With DFT-r2SCAN, we obtain for Al3Ca2Ru (P6_3/mmc) a second-order elastic constant C11 of 122 GPa, a second-order elastic constant C12 of 35.4 GPa, a second-order elastic constant C13 of 51.8 GPa, a second-order elastic constant C33 of 162 GPa and a second-order elastic constant C44 of 57.2 GPa.

Calculations on HgIn3Ir (Pm-3m) with DFT-r2SCAN yield a lightness in the CIE L*a*b* color space of 76, a CIE 1976 a* coordinate of -2, a CIELAB yellow-blue coordinate b* of -5 and a CIELAB chroma C* of 6.